DFT results

| Formula | System | Functional | Remark | Mo 3d5/2 binding energy (referenced to the Fermi level, calibrated to one measured line) [eV] | Binding energy offset of the molybdenum 3d5/2 photoemission peak from the substrate's own peak [eV] | Mo 3d5/2 XPS shift due to initial-state effects, measured from the substrate's own peak [eV] | Final-state term of ΔEB(Mo 3d5/2) relative to the substrate peak [eV] |
|---|---|---|---|---|---|---|---|
| adsorbate-free Mo(110) | Mo atom (in ClMo; bonded to Cl, and to 4 Mo of the surface) of reacted MoCl5 (split into ClMo (on Mo) and 4 × Cl (on Mo)), coverage 0.89 per nm² | r2SCAN ΔSCF on r2SCAN+rVV10 geometries | its lab check passed, but had no case like this; other products may be lower; less sure for a transition metal in a compound | 227.36 | -0.53 | -0.40 | -0.13 |